Calculated properties

MgCl2(10-14), reaction Mg* + 2 Cl* + TMEDA(g) → Mg vacancy + MgCl2(TMEDA)(g) (TMEDA = tetramethylethylenediamine) at a top Mg atom (originally bonded to 5 Cl), 1.56 nm² cell / r2SCAN+rVV10 (remark: not checked against measurements) / overall ΔE per removed atom: 0.98 eV
Si-O bond breaking by H2O, with assistance from NH3, in the water-solvated SiF3-OSi(OH)3 cluster model of SiO2, microsolvated by 3 extra waters, 1 mol/L etchant, associative route / ωB97M-V/C-PCM//B3LYP-D4 (remark: this method missed its lab check) / relative Gibbs energy of the pre-reactive complex (25 °C, separated reactants as zero): 11.9 kJ/mol / ΔG_TS1 relative to the sum of the isolated reactants (Si–O bond making, T = 25 °C): 20.8 kJ/mol / free energy of intermediate 1 (adduct) at 25 °C with respect to the separated reactants: 17.3 kJ/mol / ΔG(TS2, 2 H transfers) vs. separated reactants at 25 °C: 20.3 kJ/mol / ΔG(separated reactants → adduct Int2) at 25 °C: -45.5 kJ/mol / G_rel of the 3rd TS (Si-O bond-forming step, T = 25 °C, zero at separated reactants): -13.3 kJ/mol
a-HfO2/a-SiO2 interface with a nearby oxygen vacancy, d = 5.5 Å into a-HfO2 from interface 1, 3 Hf nearest neighbors, EF − EV(a-HfO2) = 0, O2-molecule chemical potential / DFT-HSE06 (remark: one site in one model; not checked against measurements) / defect formation energy in charge state +1: 2.03 eV / defect formation energy in charge state 0: 6.38 eV
Ru–CH2CHCHCH2 bond cleavage in adsorbed Ru(CH2CHCHCH2), giving Ru* + CH2CHCHCH2*, on Ru(0001) / optB88-vdW//rev-vdW-DF2 (remark: this method puts whole depositions too far uphill) / reaction energy for separately adsorbed reactants and products: -0.14 eV
bond cleavage in isolated SnF(NH2)2⁻ giving SnF(NH2)⁻ + NH2 / ωB97M-V//ωB97X-D3(BJ) (remark: not checked against measurements) / fragmentation energy at 0 K: 3.16 eV
reaction Co(iPr-amd)2(g) + 2 SiH2Cl2(g) → CoSi2(s) + 2 CH3CCH(g) + 4 CH3CN(g) + C2H4(g) + 5 H2(g) + 4 HCl(g), iPr-amd: N,N'-diisopropylacetamidinate / ωB97M-V with measured sublimation enthalpies and rev-vdW-DF2's formation energy of the solid (remark: this method missed its lab check) / heat of reaction at 298 K (ΔH): 10.69 eV
CH4 on F-terminated monoclinic ZrO2(-111), 18.0 F per nm², intact molecule, surface coverage 0.75 nm^-2 / ωB97M-V//r2SCAN+rVV10 (remark: not checked against measurements; the surface is metastable, as it has a lower form) / adsorption energy, defined as E(adsorbate/surface) − E(surface) − E(free adsorbate): -0.20 eV
aqueous cleavage of the Si-O bond of Si(OSi(OH)3)(OH)2-OSi(OH)3 (a cluster model of SiO2) by HF, microsolvated by 3 extra waters, 1 mol/L etchant, associative route / ωB97M-V/SMD//B3LYP-D4 (remark: this method missed its lab check) / in vacuo electronic energy contribution to the free energy of activation at 25 °C: -23.9 kJ/mol / continuum solvation contribution to the Gibbs energy of activation at 25 °C: -4.1 kJ/mol / zero-point vibrational energy (ZPVE) contribution to the Gibbs energy of activation at 25 °C: 17.1 kJ/mol / thermal enthalpy contribution to ΔG‡ at 25 °C: -5.6 kJ/mol / activation entropy term −TΔS‡ at 25 °C: 65.8 kJ/mol
Ba3Ge5 (Cmcm), r²SCAN geometry, b < a < c setting / r2SCAN + Boltzmann transport with a constant mean free path (remark: this method missed its lab check; a component's sign depends on the scattering that is assumed; the bands' parts of the mean Hall coefficient nearly cancel, so unequal scattering could change even its sign) / ordinary RH at 295 K (H ∥ a, low-field limit, negative if electron-like): 4.05 ×10⁻¹⁰ m³/C / ordinary low-field Hall coefficient RH for B ∥ b at 295 K (negative for electrons): 4.78 ×10⁻¹⁰ m³/C / ordinary Hall coefficient R0 in the low-field limit (T = 295 K, H ∥ c, negative for electrons): -2.11 ×10⁻¹⁰ m³/C / ordinary RH at 295 K (low-field limit, directional average, negative if electron-like): 2.24 ×10⁻¹⁰ m³/C
intermediate in the gas-phase ligand-exchange reaction Ni(CH2CHCH2)2 + SiH2Cl2 → Ni(CH2CHCH2)Cl + SiH2ClCH2CHCH2, singlet, whose only reacting bonds are the old Ni-C and the new Ni-Cl and the new Si-C, off the path / PW6B95-D3(BJ)//ωB97X-D3(BJ) (remark: not checked against measurements) / enthalpy relative to the separated reactants at 298 K: 47.6 kJ/mol
an isolated pair of neutral Ru and Ag atoms, lowest electronic state found, relative to the separate atoms / scalar-relativistic CCSD(T) (remark: not checked against measurements) / interaction energy at a separation of 1 Å: 208.2 eV / interaction energy at a separation of 1.1 Å: 132.1 eV / interaction energy at a separation of 1.2 Å: 85.46 eV / interaction energy at a separation of 1.3 Å: 55.34 eV / interaction energy at a separation of 1.4 Å: 35.85 eV / interaction energy at a separation of 1.5 Å: 23.21 eV
threefold-coordinated N with a dangling bond (bonded to three Ga) near Si3N4/GaN interfaces on polar GaN faces, 0.8 Å into the GaN from interface 2, the N face, (000-1), of GaN against Si3N4, total charge 0, reaction: N-H → bare N + H on a nearby anion / HISS + transition-state theory with a kT/h prefactor (remark: one path at one site in one model; not checked against measurements) / base-10 logarithm of the zero-point-corrected forward rate in s⁻¹ at 125 °C: 2.2 / base-10 logarithm of the zero-point-corrected forward rate in s⁻¹ at 400 °C: 6.8 / decadic logarithm of the ZPVE-corrected rate constant of the reverse reaction in s⁻¹ at 125 °C: 4.0 / decadic logarithm of the ZPVE-corrected rate constant of the reverse reaction in s⁻¹ at 400 °C: 7.9
dangling bond on an N atom bonded to three Ga, near the Al2O3–GaN(0001) interface, 1.1 Å into the GaN from interface 2, the N face, (000-1), of GaN against Al2O3, total charge 0, reaction: among the atoms of N• + H2, a step that breaks N-H and forms N-H / HSE06 + transition-state theory with a kT/h prefactor (remark: one path at one site in one model; a more direct path may be much lower; the dangling bond's spin starts on another atom; not checked against measurements) / base-10 logarithm of the zero-point-corrected forward rate in s⁻¹ at 125 °C: 5.3 / base-10 logarithm of the zero-point-corrected forward rate in s⁻¹ at 400 °C: 8.7 / decadic logarithm of the ZPVE-corrected rate constant of the reverse reaction in s⁻¹ at 125 °C: 5.3 / decadic logarithm of the ZPVE-corrected rate constant of the reverse reaction in s⁻¹ at 400 °C: 8.7
amorphous oxide with a metal composition of In:Ga:Zn = 5:1:3, O atom (bonded to 3 In and 1 Zn at 2.08 to 2.23 Å), melt-quench model no. 1, without defects / LAK on r2SCAN geometries (remark: such values missed their lab check; a learned potential made the glass) / electric quadrupole coupling constant C_Q of the O-17 nucleus: -3.48 MHz
InGaZnO4 in the amorphous phase, O atom (bonded to 1 Ga and 2 Zn; 2.44 Å from the defect) at interstitial H (charge -1; as a hydroxyl; nearest metals Zn at 2.4 Å, Zn at 2.5 Å, Ga at 2.5 Å, Ga at 2.5 Å and In at 2.8 Å) / DFT-r2SCAN (remark: not checked against measurements; a learned potential made the glass; metals trap two of the electrons, and in HSE06 such forms are almost never as stable as charge +1; without the cell's charged background, about 0.2 eV higher per unit of positive charge; with the core hole its sign may differ) / initial-state O 1s core-level shift (CLS) from the mean O binding energy in the defect-free film: -0.81 eV / initial-state O 1s core-level binding energy shift relative to the same atom in the defect-free structure: -0.09 eV
amorphous Ga-Zn oxide (Ga:Zn = 1:5), O atom (bonded to 4 Zn at 1.93 to 2.05 Å) (the lower in coupling of 2 such), defect-free, quenched sample 2 / DFT-r2SCAN (remark: such values missed their lab check; a learned potential made the glass) / electric quadrupole coupling constant C_Q of the O-17 nucleus: -2.72 MHz / electric-field-gradient (EFG) asymmetry η: 0.21